First-principles data

crystal	symmetry	theory	CIELAB lightness L*	a*	yellowness (b*)	CIE 1976 a,b chroma
SrPdSnGe2	I4mm	DFT (r2SCAN)	76	1	0.00	1
La3Ir2Si3	Cmcm	DFT (r2SCAN)	75	-2	1	2
Y3Pd12Bi	P4/mmm	DFT (r2SCAN)	77	-1	-3	3
YAuZn2	Cmcm	DFT (r2SCAN)	76	6	-2	6